First-principles data

With full matrix elements in PBEsol, on HSE06's bands, we obtain for Se2W (space group R3m) (carriers: holes) a hole mobility μh (full matrix elements) of 410 cm²/Vs. With full matrix elements in PBEsol, on HSE06's bands, we obtain for Al3LiSb2Sn (space group Imm2) (carriers: holes) a hole mobility μh (full matrix elements) of 630 cm²/Vs. Calculations on HfMgN2 (space group R-3m) (carriers: holes) with full matrix elements in PBEsol, on HSE06's bands yield a hole mobility μh (full matrix elements) of 110 cm²/Vs. With full matrix elements in PBEsol, on HSE06's bands, we obtain for S2Zr (space group P-3m1) a hole mobility μh (full matrix elements) of 33 cm²/Vs. With full matrix elements in PBEsol, on HSE06's bands, we obtain for Be3MgTe4 (space group Pmn2_1) (carriers: holes) a hole mobility μh (full matrix elements) of 260 cm²/Vs. With full matrix elements in PBEsol, on HSE06's bands, we obtain for C3Sc4 (space group I-43d) a hole mobility μh (full matrix elements) of 760 cm²/Vs. Calculations on AsNiSc (space group F-43m) (carriers: holes) with full matrix elements in PBEsol, on HSE06's bands yield a hole mobility μh (full matrix elements) of 670 cm²/Vs. With full matrix elements in PBEsol, on HSE06's bands, we obtain for O3Rb2Sn2 (space group Pmmn) a hole mobility μh (full matrix elements) of 110 cm²/Vs. Calculations on Mo2S4Se2W (space group Cmcm) with full matrix elements in PBEsol, on HSE06's bands yield a hole mobility μh (full matrix elements) of 530 cm²/Vs. With full matrix elements in PBEsol, on HSE06's bands, we obtain for AgPt2Sn3Th2Tm (space group P3m1) (carriers: holes) a hole mobility μh (full matrix elements) of 400 cm²/Vs. With full matrix elements in PBEsol, on HSE06's bands, we obtain for PtSSn (space group P2_13) (carriers: both) a hole mobility μh (full matrix elements) of 310 cm²/Vs. Calculations on MoSe2Te2W (space group P-6m2) (carriers: holes) with full matrix elements in PBEsol, on HSE06's bands yield a hole mobility μh (full matrix elements) of 150 cm²/Vs. With full matrix elements in PBEsol, on HSE06's bands, we obtain for half-Heusler ZrNiGe (space group F-43m) (carriers: holes) a hole mobility μh (full matrix elements) of 99 cm²/Vs. With full matrix elements in PBEsol, on HSE06's bands, we obtain for WBSe3 (space group P-3m1) (carriers: holes) a hole mobility μh (full matrix elements) of 390 cm²/Vs. With full matrix elements in PBEsol, on HSE06's bands, we obtain for S2W (space group P6_3/mmc) (carriers: holes) a hole mobility μh (full matrix elements) of 1200 cm²/Vs. With full matrix elements in PBEsol, on HSE06's bands, we obtain for wurtzite CdSe (carriers: holes) a hole mobility μh (full matrix elements) of 44 cm²/Vs.